When Ca2Cd2AsS2Cl (No. 44) (on the lattice of Ca2Mg2AsS2Cl) is calculated with r²SCAN (remark: doubtful), the mean electronic relative permittivity is 6.926 and the long-wavelength refractive index (mean over directions) is 2.632.

We ran r²SCAN on SnPbO3 (No. 146) and found that its mean electronic relative permittivity is 4.610 and its long-wavelength refractive index (mean over directions) is 2.147.

When ordered Ba1.5Sr1.5BPO3 (No. 187) is calculated with r²SCAN, the mean electronic relative permittivity is 4.567, the long-wavelength refractive index (mean over directions) is 2.137 and the birefringence (extraordinary less ordinary index) is -0.056.

We ran GGA-PBEsol on ordered ZnS0.4Se0.4Te0.2 (No. 119) (remark: doubtful) and found that its mean electronic relative permittivity is 7.348, its mean lattice thermal conductivity at 300 K is 9.791 W/(m K), its lattice thermal conductivity across the c axis at 300 K is 11.41 W/(m K), its mean lattice thermal conductivity at 300 K with a single isotope of each element is 10.17 W/(m K) and its long-wavelength refractive index (mean over directions) is 2.711.

We ran GGA-PBEsol on BeCuAgSiS4 (No. 82) and found that its mean electronic relative permittivity is 7.216 and its long-wavelength refractive index (mean over directions) is 2.686.

We ran GGA-PBEsol on SrIn2O4 (No. 63) and found that its mean electronic relative permittivity is 4.853 and its long-wavelength refractive index (mean over directions) is 2.203.

We ran r²SCAN+D3(BJ) on Sr2GeO4 (No. 40) (-3% biaxial strain in the (010) plane) and found that its mean electronic relative permittivity is 3.180 and its long-wavelength refractive index (mean over directions) is 1.783.

When MgZnTe2 (Pmc21) (-1.2% biaxial strain in the (100) plane) is calculated with r²SCAN+D3(BJ)-ATM, the mean electronic relative permittivity is 6.174 and the long-wavelength refractive index (mean over directions) is 2.485.

When CsLiOsO4 (I-4) is calculated with r²SCAN (remark: doubtful), the mean electronic relative permittivity is 2.719 and the long-wavelength refractive index (mean over directions) is 1.649.

We ran r²SCAN on AgH3NBr (No. 11) and found that its mean electronic relative permittivity is 3.447 and its long-wavelength refractive index (mean over directions) is 1.857.

We ran r²SCAN on CsRb2InBr2Cl2 (No. 10) and found that its mean electronic relative permittivity is 2.777 and its long-wavelength refractive index (mean over directions) is 1.667.

When Na2Li2Cd2Se3S (C2) is calculated with GGA-PBEsol (remark: doubtful), the mean electronic relative permittivity is 5.859 and the long-wavelength refractive index (mean over directions) is 2.420.

When ordered Ta0.25Nb0.75NO (No. 1) is calculated with r²SCAN, the mean electronic relative permittivity is 9.021 and the long-wavelength refractive index (mean over directions) is 3.004.

When B4PAs2Sb (No. 25) is calculated with GGA-PBEsol (remark: doubtful), the mean electronic relative permittivity is 10.41 and the long-wavelength refractive index (mean over directions) is 3.226.

We ran r²SCAN on Fr6H2BrCl3 (No. 8) and found that its mean electronic relative permittivity is 2.620 and its long-wavelength refractive index (mean over directions) is 1.619.

We ran GGA-PBEsol on Li4BaN2 (No. 141) (remark: doubtful) and found that its mean electronic relative permittivity is 7.146, its mean lattice thermal conductivity at 300 K is 7.369 W/(m K), its lattice thermal conductivity across the c axis at 300 K is 9.635 W/(m K), its lattice thermal conductivity along the c axis at 300 K is 2.835 W/(m K), its mean lattice thermal conductivity at 300 K with a single isotope of each element is 7.537 W/(m K) and its long-wavelength refractive index (mean over directions) is 2.673.